Calculated properties

Al [Fm-3m], randomly placed Ar atoms on Al sites, 2.9 per 100 lattice sites by GGA-PBEsol (remark: many defects may have changed form on relaxing) -> density of states at the Fermi level 0.42 states/(eV atom)